Calculated properties

Calculations on the initial uptake of tricarbonyl(trimethylenemethane)ruthenium after the inhibitor (dimethylamino)trimethylsilane (100 Pa; a layer with a one-molecule gap in each cell wherever it stays) on clean tungsten (110) versus OH-terminated amorphous SiO2 (4.1 OH/nm²) (precursor partial pressure 10 Pa) with transition-state theory on optB88-vdW//r2SCAN+rVV10 (no better than guessing on published processes) (remark: r2SCAN+rVV10 missed its lab check on sticking probabilities; first steps on ideal surfaces, not a film's selectivity; one patch of a glass that a learned potential made; the limits are for a further step that takes 1 s or no time; the reference surface relaxed to a lower form; the slab has a lower form; this approach missed its lab check on selectivity; uptake on SiO2 is rough; uptake on W(110) may be too high) yield a lower limit of log10 of the uptake rate on W(110) over that on SiO2 (250 °C) of 13.7 and a upper limit of log10 of the uptake rate on W(110) over that on SiO2 (250 °C) of 15.8.